| crystal | case | method | lowest Wiberg bond order from Ge to the ligand's phosphoryl O | highest Wiberg bond order from Ge to the ligand's phosphoryl O | lowest Ge–OH Wiberg bond index | maximum germanium–hydroxide bond order (Wiberg) | Wiberg bond index between germanium and the aqua ligand |
|---|---|---|---|---|---|---|---|
| aqueous [Ge(H2PO4)2(OH)2(H2O)] | trigonal bipyramidal, singlet, ligand bound by 2 phosphoryl O, protonated at phosphoryl O ×4; ligand, in any protonation state: phosphate | ωB97M-V/SMD//B3LYP-D4 with no outer waters | 0.56 | 0.60 | 0.77 | 0.82 | 0.34 |